Calculations on ZnInAlO$_{4}$ (Cmcm, #63) with r2SCAN with independent particles and HSE06's gap, where absorption reaches 1 per μm (remark: by direct transitions alone, 0.48 eV above the indirect gap) yield a threshold energy hν for an absorption coefficient of 1 per micron of 3.83 eV.
Calculations on Rh$_{2}$HfSi (Cmcm, #63) with r²SCAN yield an average interband ε$_{2}$ from 800 to 2500 nm of 23.5, a volume-normalized absorption cross-section of a small spherical particle in water, averaged over λ = 700–1350 nm of 4.4 μm² per μm³ and a volume-normalized absorption cross-section of a small spherical particle in water, averaged over λ = 400–700 nm of 12.5 μm² per μm³.
With r²SCAN, we obtain for the (311) surface of Ni2InO4 (Fd-3m) a WF of 5.0 eV.
Calculations on Ta$_{2}$V$_{3}$Si (P6$_{3}$/mmc, #194) with r²SCAN yield a bulk modulus B of 206 GPa.
Calculations on LiTl(CN)$_{4}$ (P-43m, #215) with HSE yield a calculated E$_{gap}$ of 6.1 eV.
Calculations on Sc2MoO6 (P321) with an optimally tuned hybrid with spin-orbit coupling yield a calculated E$_{gap}$ of 3.9 eV.
With r²SCAN, we obtain for FeIr$_{5}$ (C2/m, #12) a mass density of 20.22 g/cm^3, a formation energy ΔE$_{cp}$ relative to the most competing phases of 33 meV atom⁻¹, an E$_{coh}$ of 6.77 eV atom⁻¹ and a DOS at E$_{F}$ of 0.79 per eV per atom.
Calculations on a (01-12) slab of tin ditelluride (P-3m1, #164) with r2SCAN+rVV10 yield a WF of 5.3 eV.
With r²SCAN, we obtain for the (001) surface of Dy2Hg3 (I4/mmm) a WF of 4.3 eV.
Calculations on Tb$_{2}$SnSe$_{4}$ (P2/m, #10) with HSE (remark: 4f levels left out) yield a calculated smallest direct gap of 1.85 eV and a calculated electronic band gap E$_{g}$ with SOC included of 1.54 eV.
Calculations on a (102) slab of CaCd$_{3}$Se$_{4}$ (I-42m, #121) with r2SCAN+rVV10 yield a surface energy per unit area of 0.5 J/m².
With r2SCAN+rVV10, we obtain for Mg$_{2}$GaPN$_{4}$ (Pmn2$_{1}$, #31) a modulus of elasticity in shear of 89 GPa and a tensile modulus of 229 GPa.
With r²SCAN, we obtain for Y$_{2}$AsTe (R-3m, #166) an intermediate-to-maximum principal plasma frequency ratio of 1, a planar-surface α$_{s}$ of 62 %, a visible light transmittance of a film 10 nm thick of 60 %, a Q$_{LSP}$ (−ε′/ε″) at 800 nm of 0.00, a R at 800 nm of 28 % and a reflectance difference between polarizations at 800 nm of 21 points.
Calculations on NaHg$_{12}$ (Im-3, #204) with r2SCAN, with independent particles yield an extinction coefficient k of the film at 248 nm of 1.94 and a film n at 248 nm of 0.62.
Calculations on HfZr$_{3}$S$_{6}$ (C2/m, #12) with r²SCAN yield a magnetic moment of 0.0 μ_B/atom.
With HSEsol, we obtain for SnNbO$_{4}$ (Cm, #8) a static ε$_{r}$ of 43.
Calculations on MnFe2Ga3 (Cmmm) with r²SCAN yield a calculated E$_{gap}$ of 0.0 eV.
With r2SCAN+rVV10, we obtain for Y$_{5}$Se$_{5}$S$_{2}$ (C2/m, #12) a hyperbolic bandwidth of 0.49 eV, a chroma C* of 9, a L* value of 50, a red–green coordinate a* of -1, a yellowness (b*) of -9 and a lowest principal plasma energy of 1.03 eV.
With r²SCAN, we obtain for Al$_{3}$BN$_{4}$ (Cm, #8) (remark: without LO-TO splitting) a maximum zone-center phonon frequency (no LO-TO splitting) of 849 cm^-1.
With HSE, we obtain for perovskite thulium cobaltite (remark: with a line 94% as strong at 551 cm⁻¹) a strongest IR-active phonon frequency from the HSE06 hybrid functional of 598 cm^-1.
Calculations on Ni$_{3}$InH (Pm-3m, #221) (gap: HSE06) with Meep, on r2SCAN yield a two-pitch best-focus delta of the mask of 5.8 nm and a dense-line contrast of the mask of 97.7 %.
Calculations on aluminum selenide (Cc, #9) with phonons at Γ and the response to a field (r2SCAN) yield an ε$_{static}$ as supplied to AMSET of 8.4 and a polar phonon effective energy ħω_eff of 32 meV.
With r²SCAN, we obtain for pentaniobium trisilicide (I4/mcm, #140) a hyperbolic bandwidth of 0.00 eV, a chroma C* of 4, a L* value of 76, a red–green coordinate a* of 3, a yellowness (b*) of 3 and a lowest principal plasma energy of 3.65 eV.
Calculations on Cu$_{2}$AlBS$_{4}$ (I-4, #82) with r²SCAN yield a r²SCAN fraction of the positive part of CTE(300 K) compensated by modes with γ$_{i}$ < 0 of 0.00 % and an orientationally averaged coefficient of linear thermal expansion α$_{L}$ at 300 K from fully quasiharmonic r²SCAN calculations of 9.0 ppm/°C.
Calculations on Cu2ZnSiSeS3 (P1) with r²SCAN yield a bulk modulus B of 83 GPa.
Calculations on Mg2CdZnS4 (I-42m) with HSE yield a calculated smallest direct gap of 3.44 eV, a mass density of 3.25 g/cm^3 and a formation energy ΔE$_{cp}$ relative to the most competing phases of 16 meV atom⁻¹.
With Meep, on r2SCAN, we obtain for L21 YAg$_{2}$In an extinction ratio of the wire grid at 248 nm of 24.5 dB and a wire-grid polarizer transmittance at 248 nm of 46 %.
Calculations on chromium(II,III) fluoride (C2/c, #15) with Meep, on r2SCAN+rVV10 with the gap of HSE06 yield an extinction ratio of the wire grid at 193 nm of 1.0 dB and a wire-grid polarizer transmittance at 193 nm of 89 %.
With r²SCAN, we obtain for TiRu$_{3}$C (Pm-3m, #221) an atomic volume of 13 Å³/atom.
With HSE, we obtain for KBa$_{4}$Bi$_{3}$O (I4/mcm, #140) a calculated smallest direct gap of 1.41 eV.
Calculations on inverse perovskite Ba3PbO (Pm-3m) with r2SCAN+rVV10 yield a visible light transmittance of a film 200 nm thick of 0.00 %, a Q$_{LSP}$ (−ε′/ε″) at 555 nm of 0.00, a R at 555 nm of 41 % and a reflectance difference between polarizations at 555 nm of 0 points.
Calculations on Cd$_{2}$SeS (I-42d, #122) with HSE yield an atomic volume of 27 Å³/atom.